Simulation summary

Within r2SCAN meta-GGA, the (010) surface of Ga2AlAsTe3 (Cm) (10.2 Å film) is found to have a theoretical minimum direct band gap of 0.984 eV.